Simulation summary

| compound | case | functional | remark | partial charge of the attacked titanium from Bader analysis [e] | leaving O Bader charge [e] |
|---|---|---|---|---|---|
| non-crystalline SrTiO3 | reaction Ti-O + HF → Ti-F + H-O of one molecule with one Ti-O bond, at one 1.8 Å bond picked for a low transition state, with the attacked Ti bonded to 5 O, and the leaving O to 1 Ti and 3 Sr at angles of 100°, 100° and 106° to the bond, before the molecule comes | r2SCAN+rVV10 | a learned potential made the glass | 2.22 | -1.27 |